## gaseous GaCl2(OMe)⁺, doublet, cation of: dichloro(methoxo)gallium
ωB97X-D3(BJ) results
zero-point energy: 1.125 eV
lowest harmonic wavenumber: 16 cm-1
highest harmonic wavenumber: 3173 cm-1

## gaseous ReF4⁻, triplet, anion of: rhenium tetrafluoride
ωB97X-D3(BJ) results
remark: a ground state's spin is unsure
zero-point energy: 0.216 eV
lowest harmonic wavenumber: 176 cm-1
highest harmonic wavenumber: 656 cm-1

## gaseous Ta(OMe)⁺, quartet, cation of: methoxotantalum
ωB97X-D3(BJ) results
remark: a ground state's spin is unsure
zero-point energy: 1.141 eV
lowest harmonic wavenumber: 157 cm-1
highest harmonic wavenumber: 3206 cm-1

## gaseous GaCl(AsH3)⁺, doublet, cation of: (arsine)chlorogallium
ωB97X-D3(BJ) results
zero-point energy: 0.711 eV
lowest harmonic wavenumber: 53 cm-1
highest harmonic wavenumber: 2394 cm-1

## gaseous SiMe(SH), name: methyl(sulfanyl)silicon
ωB97X-D3(BJ) results
zero-point energy: 1.264 eV
lowest harmonic wavenumber: 71 cm-1
highest harmonic wavenumber: 3150 cm-1

## gaseous RhOF2, name: difluorooxorhodium
ωB97X-D3(BJ) results
zero-point energy: 0.180 eV

## gaseous CuCl2, name: copper dichloride
ωB97X-D3(BJ) results
zero-point energy: 0.064 eV

## gaseous WCl2(OH)⁻, triplet, anion of: dichloro(hydroxo)tungsten
ωB97X-D3(BJ) results
remark: a ground state's spin is unsure
zero-point energy: 0.406 eV
lowest harmonic wavenumber: 76 cm-1
highest harmonic wavenumber: 3667 cm-1

## gaseous SnH(OH)2⁻, singlet, anion of: hydridodihydroxotin
ωB97X-D3(BJ) results
zero-point energy: 0.839 eV
lowest harmonic wavenumber: 110 cm-1
highest harmonic wavenumber: 3895 cm-1

## gaseous CuCl(NMe3)⁺, doublet, cation of: chloro(trimethylamine)copper
ωB97X-D3(BJ) results
zero-point energy: 3.399 eV

## gaseous Sb(SiH3)3⁺, doublet, cation of: tris(silyl)antimony
ωB97X-D3(BJ) results
zero-point energy: 2.063 eV

## gaseous Rh(Me-amd)(C2H4)⁻, doublet, anion of: (N,N'-dimethylacetamidinato)(ethylene)rhodium
ωB97X-D3(BJ) results
zero-point energy: 4.955 eV

## gaseous GaMe3⁺, doublet, cation of: trimethylgallium (TMGa)
ωB97X-D3(BJ) results
zero-point energy: 2.874 eV

## gaseous SiMe3(O2CH), name: (formato)trimethylsilane
ωB97X-D3(BJ) results
zero-point energy: 3.704 eV

## gaseous ZrF4(C2H4), name: (ethylene)tetrafluorozirconium
ωB97X-D3(BJ) results
zero-point energy: 1.685 eV

## gaseous GeBr2I2, name: dibromodiiodogermane
ωB97X-D3(BJ) results
zero-point energy: 0.100 eV
lowest harmonic wavenumber: 61 cm-1
highest harmonic wavenumber: 347 cm-1

## gaseous Ti(C5Me5)(OMe), name: methoxo(pentamethylcyclopentadienyl)titanium
ωB97X-D3(BJ) results
zero-point energy: 7.191 eV

## gaseous ZnMe2(NCMe)⁺, doublet, cation of: (acetonitrile)dimethylzinc
ωB97X-D3(BJ) results
zero-point energy: 3.169 eV

## gaseous InF2Cl⁺, doublet, cation of: chlorodifluoroindium
ωB97X-D3(BJ) results
zero-point energy: 0.120 eV

## gaseous SnH2Br, name: bromodihydridotin
ωB97X-D3(BJ) results
zero-point energy: 0.361 eV

## gaseous Te(SiMe3)F⁻, doublet, rearranged, anion of: fluoro(trimethylsilyl)tellurium
ωB97X-D3(BJ) results
zero-point energy: 3.076 eV

## gaseous GaMe2F, name: fluorodimethylgallium
ωB97X-D3(BJ) results
zero-point energy: 2.011 eV

## gaseous In(acac)3, name: tris(acetylacetonato)indium
ωB97X-D3(BJ) results
zero-point energy: 9.255 eV

## gaseous Ir(allyl)(CO)3, name: (allyl)tricarbonyliridium
ωB97X-D3(BJ) results
zero-point energy: 2.637 eV

## gaseous AlCpCl2⁻, doublet, rearranged, anion of: dichloro(cyclopentadienyl)aluminium
ωB97X-D3(BJ) results
zero-point energy: 2.332 eV

## gaseous SeMe, name: methylselenium
ωB97X-D3(BJ) results
zero-point energy: 0.967 eV
lowest harmonic wavenumber: 528 cm-1
highest harmonic wavenumber: 3172 cm-1

## gaseous BH3(NH3)⁺, doublet, cation of: amminetrihydridoboron
ωB97X-D3(BJ) results
zero-point energy: 1.841 eV
lowest harmonic wavenumber: 164 cm-1
highest harmonic wavenumber: 3516 cm-1

## gaseous RhH(PF3)2, name: hydridobis(trifluorophosphine)rhodium
ωB97X-D3(BJ) results
zero-point energy: 0.782 eV

## gaseous BCl2(OMe)⁻, doublet, anion of: dichloro(methoxy)borane
ωB97X-D3(BJ) results
remark: the ion is at best metastable
zero-point energy: 1.289 eV
lowest harmonic wavenumber: 85 cm-1
highest harmonic wavenumber: 3083 cm-1

## gaseous AlPhCl2⁻, doublet, anion of: dichloro(phenyl)aluminium
ωB97X-D3(BJ) results
zero-point energy: 2.543 eV

## gaseous HfCp(OH)⁺, doublet, cation of: (cyclopentadienyl)(hydroxo)hafnium
ωB97X-D3(BJ) results
zero-point energy: 2.674 eV

## gaseous CuFCl⁺, triplet, cation of: chlorofluorocopper
ωB97X-D3(BJ) results
remark: a ground state's spin is unsure
zero-point energy: 0.076 eV